Computed values

[r2SCAN-D4/SMD//B3LYP-D4] H3PO4-mediated Si–O bond scission in the SiO2 model cluster Si(OSiH3)(OH)2-OSiH3 in water, 2 additional explicit H₂O, etchant at 1 mol L⁻¹, associative reaction path (remark: this method missed its lab check; the change with temperature is unreliable): log₁₀(k_TST/s⁻¹) per bond (80 °C, [etchant] = 1 M) = 2.2, log₁₀(k_TST/s⁻¹) per bond (160 °C, [etchant] = 1 M) = 2.2